First-principles data

When Mo3Cr3B4 (Amm2) is calculated with DFT (r2SCAN), the elastic constant (C44) is 198 GPa, the elastic constant (C55) is 219 GPa and the elastic constant (C66) is 226 GPa.